Computed values

Q: What does r2SCAN+rVV10 give for orthorhombic Hg2ZnSe3(010) (#44)?
A: The E_vac − E_VBM is 5.66 eV.

Task: estimate the r2SCAN+rVV10 result for monoclinic PbZrO4(010) (#13).
Answer: E_vac − E_VBM 7.29 eV

Q: What does DFT-r2SCAN give for orthorhombic Cu2CdSiSe2S2(010) (#31)?
A: The E_vac − E_VBM is 5.14 eV.

Q: What does DFT-r2SCAN give for orthorhombic yttrium tungstate(100)?
A: The E_vac − E_VBM is 8.17 eV.

Task: estimate the r2SCAN+rVV10 result for monoclinic Bi2ScS4Br(10-1) (#12).
Answer: E_vac − E_VBM 6.61 eV

Task: estimate the DFT-r2SCAN result for the (131) surface of Ca5P8 (C2/m).
Answer: E_vac − E_VBM 4.37 eV

Q: What does DFT-r2SCAN give for tetragonal SBT(105) (#139)?
A: The E_vac − E_VBM is 6.53 eV.

Q: What does DFT-r2SCAN give for a (100)-oriented surface of smirnite (Bi2O2(TeO3))?
A: The E_vac − E_VBM is 5.73 eV.

Q: What does r2SCAN+U give for double perovskite Ba2MnMoO6(110)?
A: The E_vac − E_VBM is 4.71 eV.

Q: What does DFT-r2SCAN give for the (110) surface of TiGe2O6 (P42/mnm)?
A: The E_vac − E_VBM is 8.05 eV.

Task: estimate the DFT-r2SCAN result for a (213)-oriented surface of scheelite-type strontium chromate(VI) (no spin).
Answer: E_vac − E_VBM 7.47 eV

Q: What does r2SCAN+rVV10 give for the (010) surface of Mo2TeSe3 (Pbcm)?
A: The E_vac − E_VBM is 5.23 eV.

Q: What does DFT-r2SCAN give for the (100) surface of Mg4ZnSe5 (P21)?
A: The E_vac − E_VBM is 6.54 eV.

Task: estimate the r2SCAN+D4 result for the (0001) surface of TbBr (R-3m) (remark: 4f levels left out).
Answer: E_vac − E_VBM 4.68 eV

Task: estimate the DFT-r2SCAN result for orthorhombic K2CuBr3(013) (#62).
Answer: E_vac − E_VBM 4.38 eV

Q: What does r2SCAN+rVV10 give for monoclinic TlCuPSe3(100) (#14)?
A: The E_vac − E_VBM is 5.53 eV.

Task: estimate the DFT-r2SCAN result for tetragonal MgHg2CdTe4(001) (#121).
Answer: E_vac − E_VBM 5.61 eV

Task: estimate the DFT-r2SCAN result for monoclinic Sr2GaGeP(100) (#11).
Answer: E_vac − E_VBM 3.02 eV

Q: What does r2SCAN+rVV10 give for rhombohedral Bi2SnTe4(0001) (#166)?
A: The E_vac − E_VBM is 5.26 eV.

Task: estimate the DFT-r2SCAN result for tetragonal CuAl2AsSe2(001) (#119).
Answer: E_vac − E_VBM 4.94 eV

Task: estimate the DFT-r2SCAN result for orthorhombic Sr3MgGeN4(001) (#52).
Answer: E_vac − E_VBM 2.60 eV

Task: estimate the r2SCAN+U result for tetragonal CeCdV2O8(100) (#119).
Answer: E_vac − E_VBM 7.69 eV

Task: estimate the r2SCAN+rVV10 result for the (10-12) surface of Sn3Te2Se (P-3m1).
Answer: E_vac − E_VBM 4.15 eV

Q: What does DFT-r2SCAN give for orthorhombic HgGeN2(100) (#33)?
A: The E_vac − E_VBM is 5.75 eV.